Simulation summary

According to PBEsol+DMFT, FeMnAl2 [P4/mmm, #123] has a largest screened d-shell local moment in the paramagnetic phase of 2.544 μB and a largest unscreened (instantaneous) d-shell local moment of 2.940 μB.

According to PBEsol+DMFT, cobalt on the mercury site (CoHg) in Cu2HgSnS4 [I-42m, #121] (substitution level 1/4) has a largest screened d-shell local moment in the paramagnetic phase of 2.829 μB and a largest unscreened (instantaneous) d-shell local moment of 2.878 μB.

At the PBEsol+DMFT level, a neutral missing nitrogen atom (Va_{N}) (next to 3 Hf and 3 Nb) in HfNb2VN4 [P3m1, #156] (32-atom supercell) shows a largest screened d-shell local moment in the paramagnetic phase of 0.209 μB and a largest unscreened (instantaneous) d-shell local moment of 1.737 μB.

According to PBEsol+DMFT, SrB2MnO6 [R-3, #148] has a largest screened d-shell local moment in the paramagnetic phase of 2.985 μB and a largest unscreened (instantaneous) d-shell local moment of 3.175 μB.

At the PBEsol+DMFT level, the Mn3CoSi(001) surface [P2_13, #198] (thickness t = 9.0 Å) shows a largest screened d-shell local moment in the paramagnetic phase of 3.524 μB and a largest unscreened (instantaneous) d-shell local moment of 3.679 μB.

According to PBEsol+DMFT, BaCrS2 [P4/nmm, #129] has a largest screened d-shell local moment in the paramagnetic phase of 3.821 μB and a largest unscreened (instantaneous) d-shell local moment of 3.936 μB.

According to PBEsol+DMFT, carbon on the nitrogen site (CN) (next to 3 Hf and 3 Nb) in Hf2NbCr2N5 [R3m, #160] (substitution level 1/20) has a largest screened d-shell local moment in the paramagnetic phase of 2.736 μB and a largest unscreened (instantaneous) d-shell local moment of 2.991 μB.

At the PBEsol+DMFT level, CrRu2Sn [R-3m, #166] shows a largest screened d-shell local moment in the paramagnetic phase of 2.747 μB and a largest unscreened (instantaneous) d-shell local moment of 3.123 μB.

At the PBEsol+DMFT level, FeIr3 [Pm-3m, #221] shows a largest screened d-shell local moment in the paramagnetic phase of 0.774 μB and a largest unscreened (instantaneous) d-shell local moment of 2.010 μB.

According to PBEsol+DMFT, a (100)-oriented film of NiHfAs2 (~10 Å thick, indexed on the ordered crystal's axes) has a largest screened d-shell local moment in the paramagnetic phase of 0.102 μB, a largest unscreened (instantaneous) d-shell local moment of 0.992 μB and a quasiparticle mass enhancement of 1.159.

At the PBEsol+DMFT level, MnCoGa [I4mm, #107] shows a largest screened d-shell local moment in the paramagnetic phase of 3.005 μB and a largest unscreened (instantaneous) d-shell local moment of 3.286 μB.

According to PBEsol+DMFT, a 2D sheet of V3Te2 [I4/mmm, #139] (3-layer) has a largest screened d-shell local moment in the paramagnetic phase of 0.249 μB, a largest unscreened (instantaneous) d-shell local moment of 1.937 μB and a quasiparticle mass enhancement of 1.300.

At the PBEsol+DMFT level, a (110)-oriented film of MgMnAu2 (thickness ≈ 9 Å, Zn substituted for the outermost Mg) shows a largest screened d-shell local moment in the paramagnetic phase of 3.877 μB and a largest unscreened (instantaneous) d-shell local moment of 3.938 μB.

According to PBEsol+DMFT, the (100) surface of LaFeSi3 [I4mm] (4.1 Å film) has a largest screened d-shell local moment in the paramagnetic phase of 1.953 μB, a largest unscreened (instantaneous) d-shell local moment of 2.356 μB and a quasiparticle mass enhancement of 3.539.

At the PBEsol+DMFT level, germanium on the sulfur site (GeS) in 2H-niobium(IV) sulfide (doped with 25% germanium) shows a largest screened d-shell local moment in the paramagnetic phase of 0.101 μB and a largest unscreened (instantaneous) d-shell local moment of 1.714 μB.

At the PBEsol+DMFT level, a neutral O interstitial in BaVO2H [P4/mmm] (30-atom cell) shows a largest screened d-shell local moment in the paramagnetic phase of 1.967 μB and a largest unscreened (instantaneous) d-shell local moment of 2.219 μB.

According to PBEsol+DMFT, tellurium on the sulfur site (TeS) (next to 3 Co and 1 S) in Co3CuS8 [R-3, #148] (substitution level 1/16) has a largest screened d-shell local moment in the paramagnetic phase of 0.639 μB and a largest unscreened (instantaneous) d-shell local moment of 1.485 μB.

At the PBEsol+DMFT level, Cs substituting for Rb in Rb2KCoH6 [Fm-3m] (1 in 8) shows a largest screened d-shell local moment in the paramagnetic phase of 0.011 μB and a largest unscreened (instantaneous) d-shell local moment of 1.185 μB.

According to PBEsol+DMFT, the Zr3Mn2Au(110) surface [P4/mmm, #123] (thickness t = 4.5 Å) has a largest screened d-shell local moment in the paramagnetic phase of 0.288 μB, a largest unscreened (instantaneous) d-shell local moment of 1.963 μB and a quasiparticle mass enhancement of 1.151.

At the PBEsol+DMFT level, CaCu3Sn4O12 [Im-3, #204] shows a largest screened d-shell local moment in the paramagnetic phase of 0.856 μB and a largest unscreened (instantaneous) d-shell local moment of 0.940 μB.

According to PBEsol+DMFT, V substituting for Co in Co2B [I4/mcm] (25% V) has a largest screened d-shell local moment in the paramagnetic phase of 0.404 μB and a largest unscreened (instantaneous) d-shell local moment of 1.815 μB.

According to PBEsol+DMFT, VCrGe2O8 [Imm2] has a largest screened d-shell local moment in the paramagnetic phase of 2.888 μB and a largest unscreened (instantaneous) d-shell local moment of 3.071 μB.

At the PBEsol+DMFT level, Hf2MnIr2NiAl2 [P-4m2] shows a largest screened d-shell local moment in the paramagnetic phase of 0.628 μB, a largest unscreened (instantaneous) d-shell local moment of 1.931 μB and a quasiparticle mass enhancement of 1.399.

At the PBEsol+DMFT level, Ni substituting for Cr in VW4CrN6 [P3m1] (1 in 4) shows a largest screened d-shell local moment in the paramagnetic phase of 2.178 μB and a largest unscreened (instantaneous) d-shell local moment of 2.783 μB.

According to PBEsol+DMFT, neutral antisite vanadium on the palladium sublattice in V2Pd [P4/nmm, #129] (24-atom supercell) has a largest screened d-shell local moment in the paramagnetic phase of 1.353 μB and a largest unscreened (instantaneous) d-shell local moment of 2.316 μB.

At the PBEsol+DMFT level, indium on the cobalt site (InCo) in Heusler MnCo2Si [Fm-3m, #225] (doped with 12.5% indium) shows a largest screened d-shell local moment in the paramagnetic phase of 3.275 μB and a largest unscreened (instantaneous) d-shell local moment of 3.473 μB.

According to PBEsol+DMFT, the AuNiBi2(10-10) surface [P-3m1, #164] (thickness t = 3.8 Å) has a largest screened d-shell local moment in the paramagnetic phase of 0.149 μB, a largest unscreened (instantaneous) d-shell local moment of 0.946 μB and a quasiparticle mass enhancement of 1.337.

At the PBEsol+DMFT level, the NbFe2In(110) surface [Fm-3m, #225] (thickness t = 6.4 Å) shows a largest screened d-shell local moment in the paramagnetic phase of 1.789 μB, a largest unscreened (instantaneous) d-shell local moment of 2.347 μB and a quasiparticle mass enhancement of 3.334.

At the PBEsol+DMFT level, Co2AgAl2 [R3m, #160] shows a largest screened d-shell local moment in the paramagnetic phase of 0.667 μB and a largest unscreened (instantaneous) d-shell local moment of 1.539 μB.

At the PBEsol+DMFT level, the VCo4Al5(101) surface [P4/mmm, #123] (thickness t = 8.3 Å) shows a largest screened d-shell local moment in the paramagnetic phase of 1.085 μB, a largest unscreened (instantaneous) d-shell local moment of 2.118 μB and a quasiparticle mass enhancement of 2.584.

According to PBEsol+DMFT, Zr3Ni2PdAl3 [P-62m, #189] has a largest screened d-shell local moment in the paramagnetic phase of 0.058 μB, a largest unscreened (instantaneous) d-shell local moment of 1.057 μB and a quasiparticle mass enhancement of 1.086.

According to PBEsol+DMFT, fluorine on the nitrogen site (F_{N}) (site 1 of 3) in Hf6VCN6 [I4/mmm, #139] (doped with 16.7% fluorine) has a largest screened d-shell local moment in the paramagnetic phase of 0.604 μB and a largest unscreened (instantaneous) d-shell local moment of 1.848 μB.